Q: What does RPBE + transition-state theory with r2SCAN vibrations give for orthorhombic AlHf (Cmcm, No. 63) (0.2 at.% excess Hf) (remark: the same calculation in r2SCAN missed its lab check on diffusion in compounds; a lower path may exist)?
A: The Arrhenius activation energy at 300 °C of the net-transport (not tracer) diffusivity of whole formula units (along c) is 2.18 eV, the log10 of the net-transport (not tracer) diffusivity of whole formula units in cm²/s at 100 °C (along c) is -34.3, the log10 of the net-transport (not tracer) diffusivity of whole formula units in cm²/s at 300 °C (along c) is -23.7 and the log10 of the net-transport (not tracer) diffusivity of whole formula units in cm²/s at 400 °C (along c) is -20.9.

Q: What does PBEsol + transition-state theory with r2SCAN vibrations give for cubic rhodium silicide (P2$_{1}$3, No. 198) (0.2 at.% excess Rh) (remark: the same calculation in r2SCAN missed its lab check on diffusion in compounds; a lower path may exist)?
A: The Arrhenius activation energy at 300 °C of the net-transport (not tracer) diffusivity of whole formula units is 1.11 eV, the log10 of the net-transport (not tracer) diffusivity of whole formula units in cm²/s at 100 °C is -21.4, the log10 of the net-transport (not tracer) diffusivity of whole formula units in cm²/s at 300 °C is -16.2 and the log10 of the net-transport (not tracer) diffusivity of whole formula units in cm²/s at 400 °C is -14.7.

Task: estimate the PBEsol + transition-state theory with r2SCAN vibrations result for orthorhombic lutetium monosilicide (Cmcm, No. 63) (stoichiometric crystal) (remark: the same calculation in r2SCAN missed its lab check on diffusion in compounds; a lower path may exist).
Answer: Arrhenius activation energy at 300 °C of the net-transport (not tracer) diffusivity of whole formula units (along c) 4.51 eV, log10 of the net-transport (not tracer) diffusivity of whole formula units in cm²/s at 100 °C (along c) -61.5, log10 of the net-transport (not tracer) diffusivity of whole formula units in cm²/s at 300 °C (along c) -40.2 and log10 of the net-transport (not tracer) diffusivity of whole formula units in cm²/s at 400 °C (along c) -34.3

Q: What does RPBE + transition-state theory with r2SCAN vibrations give for orthorhombic palladium monosilicide (Pnma, No. 62) (stoichiometric crystal) (remark: the same calculation in r2SCAN missed its lab check on diffusion in compounds; a lower path may exist)?
A: The Arrhenius activation energy at 300 °C of the net-transport (not tracer) diffusivity of whole formula units (along c) is 2.19 eV, the log10 of the net-transport (not tracer) diffusivity of whole formula units in cm²/s at 100 °C (along c) is -31.0, the log10 of the net-transport (not tracer) diffusivity of whole formula units in cm²/s at 300 °C (along c) is -20.7 and the log10 of the net-transport (not tracer) diffusivity of whole formula units in cm²/s at 400 °C (along c) is -17.8.

Q: What does PBEsol + transition-state theory with r2SCAN vibrations give for Al3Ti (I4/mmm) (0.2 at.% excess Ti, D022 structure) (remark: the same calculation in r2SCAN missed its lab check on diffusion in compounds)?
A: The Arrhenius activation energy at 300 °C of the net-transport (not tracer) diffusivity of whole formula units (in the basal plane) is 3.06 eV, the log10 of the net-transport (not tracer) diffusivity of whole formula units in cm²/s at 100 °C (in the basal plane) is -43.9, the log10 of the net-transport (not tracer) diffusivity of whole formula units in cm²/s at 300 °C (in the basal plane) is -29.5 and the log10 of the net-transport (not tracer) diffusivity of whole formula units in cm²/s at 400 °C (in the basal plane) is -25.5.

Task: estimate the r2SCAN + transition-state theory with r2SCAN vibrations result for orthorhombic titanium disilicide (Cmcm, No. 63) (0.2 at.% excess Si) (remark: this method missed its lab check on diffusion in compounds; leaves out a mechanism that could be faster; a lower path may exist).
Answer: Arrhenius activation energy at 300 °C of the net-transport (not tracer) diffusivity of whole formula units (along c) 3.77 eV, log10 of the net-transport (not tracer) diffusivity of whole formula units in cm²/s at 100 °C (along c) -50.9, log10 of the net-transport (not tracer) diffusivity of whole formula units in cm²/s at 300 °C (along c) -33.2, log10 of the net-transport (not tracer) diffusivity of whole formula units in cm²/s at 400 °C (along c) -28.2, prefactor of the net-transport (not tracer) diffusivity of whole formula units (along c) 1 cm²/s and activation volume of the net-transport (not tracer) diffusivity of whole formula units (along c) 1.22 atomic volumes

Task: estimate the PBEsol + transition-state theory with r2SCAN vibrations result for Pt2Si (I4/mmm) (0.2 at.% excess Pt) (remark: the same calculation in r2SCAN missed its lab check on diffusion in compounds; a lower path may exist).
Answer: Arrhenius activation energy at 300 °C of the net-transport (not tracer) diffusivity of whole formula units (in the basal plane) 2.88 eV, log10 of the net-transport (not tracer) diffusivity of whole formula units in cm²/s at 100 °C (in the basal plane) -41.3, log10 of the net-transport (not tracer) diffusivity of whole formula units in cm²/s at 300 °C (in the basal plane) -27.8 and log10 of the net-transport (not tracer) diffusivity of whole formula units in cm²/s at 400 °C (in the basal plane) -24.0

Task: estimate the PBEsol + transition-state theory with r2SCAN vibrations result for CuAl (C2/m) (0.2 at.% excess Cu, cell with β = 125°) (remark: the same calculation in r2SCAN missed its lab check on diffusion in compounds; leaves out a mechanism that could be faster; a lower path may exist).
Answer: Arrhenius activation energy at 300 °C of the net-transport (not tracer) diffusivity of whole formula units (along c) 1.78 eV, log10 of the net-transport (not tracer) diffusivity of whole formula units in cm²/s at 100 °C (along c) -25.8, log10 of the net-transport (not tracer) diffusivity of whole formula units in cm²/s at 300 °C (along c) -17.2 and log10 of the net-transport (not tracer) diffusivity of whole formula units in cm²/s at 400 °C (along c) -14.8

Q: What does PBEsol + transition-state theory with r2SCAN vibrations give for orthorhombic Al$_{3}$Ni (Pnma, No. 62) (0.2 at.% excess Al) (remark: the same calculation in r2SCAN missed its lab check on diffusion in compounds; leaves out a mechanism that could be faster; a lower path may exist)?
A: The Arrhenius activation energy at 300 °C of the net-transport (not tracer) diffusivity of whole formula units (along a) is 2.61 eV, the log10 of the net-transport (not tracer) diffusivity of whole formula units in cm²/s at 100 °C (along a) is -36.6, the log10 of the net-transport (not tracer) diffusivity of whole formula units in cm²/s at 300 °C (along a) is -24.2 and the log10 of the net-transport (not tracer) diffusivity of whole formula units in cm²/s at 400 °C (along a) is -20.8.

Task: estimate the r2SCAN + transition-state theory with r2SCAN vibrations result for tetragonal pentamolybdenum trisilicide (I4/mcm, No. 140) (stoichiometric crystal) (remark: this method missed its lab check on diffusion in compounds; a lower path may exist).
Answer: Arrhenius activation energy at 300 °C of the net-transport (not tracer) diffusivity of whole formula units (in the basal plane) 5.65 eV, log10 of the net-transport (not tracer) diffusivity of whole formula units in cm²/s at 100 °C (in the basal plane) -75.4, log10 of the net-transport (not tracer) diffusivity of whole formula units in cm²/s at 300 °C (in the basal plane) -48.7, log10 of the net-transport (not tracer) diffusivity of whole formula units in cm²/s at 400 °C (in the basal plane) -41.4, prefactor of the net-transport (not tracer) diffusivity of whole formula units (in the basal plane) 9 cm²/s and activation volume of the net-transport (not tracer) diffusivity of whole formula units (in the basal plane) 1.31 atomic volumes

Task: estimate the PBEsol + transition-state theory with r2SCAN vibrations result for HfSi (Pnma) (0.2 at.% excess Hf) (remark: the same calculation in r2SCAN missed its lab check on diffusion in compounds; a lower path may exist).
Answer: Arrhenius activation energy at 300 °C of the net-transport (not tracer) diffusivity of whole formula units (along b) 1.89 eV, log10 of the net-transport (not tracer) diffusivity of whole formula units in cm²/s at 100 °C (along b) -30.6, log10 of the net-transport (not tracer) diffusivity of whole formula units in cm²/s at 300 °C (along b) -21.7 and log10 of the net-transport (not tracer) diffusivity of whole formula units in cm²/s at 400 °C (along b) -19.2

Q: What does PBEsol + transition-state theory with r2SCAN vibrations give for orthorhombic scandium monosilicide (Cmcm, No. 63) (0.2 at.% excess Sc) (remark: the same calculation in r2SCAN missed its lab check on diffusion in compounds; a lower path may exist)?
A: The Arrhenius activation energy at 300 °C of the net-transport (not tracer) diffusivity of whole formula units (along c) is 1.88 eV, the log10 of the net-transport (not tracer) diffusivity of whole formula units in cm²/s at 100 °C (along c) is -28.7, the log10 of the net-transport (not tracer) diffusivity of whole formula units in cm²/s at 300 °C (along c) is -19.9 and the log10 of the net-transport (not tracer) diffusivity of whole formula units in cm²/s at 400 °C (along c) is -17.4.

Task: estimate the PBEsol + transition-state theory with r2SCAN vibrations result for Al5Mo (R-3c) (0.2 at.% excess Al) (remark: the same calculation in r2SCAN missed its lab check on diffusion in compounds; a lower path may exist).
Answer: Arrhenius activation energy at 300 °C of the net-transport (not tracer) diffusivity of whole formula units (in the basal plane) 4.12 eV, log10 of the net-transport (not tracer) diffusivity of whole formula units in cm²/s at 100 °C (in the basal plane) -57.7, log10 of the net-transport (not tracer) diffusivity of whole formula units in cm²/s at 300 °C (in the basal plane) -38.3 and log10 of the net-transport (not tracer) diffusivity of whole formula units in cm²/s at 400 °C (in the basal plane) -32.9

Task: estimate the r2SCAN + transition-state theory with r2SCAN vibrations result for monoclinic AlAu (P2$_{1}$/m, No. 11) (0.2 at.% excess Au, cell with β = 92°) (remark: this method missed its lab check on diffusion in compounds; a lower path may exist).
Answer: Arrhenius activation energy at 300 °C of the net-transport (not tracer) diffusivity of whole formula units (along b) 0.83 eV, log10 of the net-transport (not tracer) diffusivity of whole formula units in cm²/s at 100 °C (along b) -16.8, log10 of the net-transport (not tracer) diffusivity of whole formula units in cm²/s at 300 °C (along b) -12.8, log10 of the net-transport (not tracer) diffusivity of whole formula units in cm²/s at 400 °C (along b) -11.8, prefactor of the net-transport (not tracer) diffusivity of whole formula units (along b) 3e-06 cm²/s and activation volume of the net-transport (not tracer) diffusivity of whole formula units (along b) 0.65 atomic volumes

Task: estimate the r2SCAN + transition-state theory with r2SCAN vibrations result for orthorhombic dinickel silicide (Pnma, No. 62) (0.2 at.% excess Ni) (remark: this method missed its lab check on diffusion in compounds; a lower path may exist).
Answer: Arrhenius activation energy at 300 °C of the net-transport (not tracer) diffusivity of whole formula units (along b) 2.12 eV, log10 of the net-transport (not tracer) diffusivity of whole formula units in cm²/s at 100 °C (along b) -30.4, log10 of the net-transport (not tracer) diffusivity of whole formula units in cm²/s at 300 °C (along b) -20.3, log10 of the net-transport (not tracer) diffusivity of whole formula units in cm²/s at 400 °C (along b) -17.6, prefactor of the net-transport (not tracer) diffusivity of whole formula units (along b) 0.02 cm²/s and activation volume of the net-transport (not tracer) diffusivity of whole formula units (along b) 0.85 atomic volumes

Task: estimate the r2SCAN + transition-state theory with r2SCAN vibrations result for trigonal Al$_{3}$Pd$_{2}$ (P-3m1, No. 164) (stoichiometric crystal) (remark: this method missed its lab check on diffusion in compounds; a lower path may exist).
Answer: Arrhenius activation energy at 300 °C of the net-transport (not tracer) diffusivity of whole formula units (in the basal plane) 2.81 eV, log10 of the net-transport (not tracer) diffusivity of whole formula units in cm²/s at 100 °C (in the basal plane) -37.1, log10 of the net-transport (not tracer) diffusivity of whole formula units in cm²/s at 300 °C (in the basal plane) -23.9, log10 of the net-transport (not tracer) diffusivity of whole formula units in cm²/s at 400 °C (in the basal plane) -20.2, prefactor of the net-transport (not tracer) diffusivity of whole formula units (in the basal plane) 6 cm²/s and activation volume of the net-transport (not tracer) diffusivity of whole formula units (in the basal plane) -0.18 atomic volumes